{"compound": "MgLaAgIn(110)", "space_group": "F-43m, cubic", "system": "10.3 Å thick film", "method": "HSE03+SOC", "remark": "doubtful: it includes the strain energy of another functional's geometry", "surface energy [J/m2]": 0.8}
{"compound": "ThSe2Cl2", "space_group": "C2/m, monoclinic", "method": "HSE06+D3(BJ)", "m_e* [m₀]": 0.43}
{"compound": "CdAl4SbAs2PSe", "space_group": "Pm, monoclinic", "method": "EV93", "calculated bandgap energy [eV]": 1.3}
{"compound": "Zr2TaS6", "system": "sheet", "method": "WC", "work function [eV]": 5.3}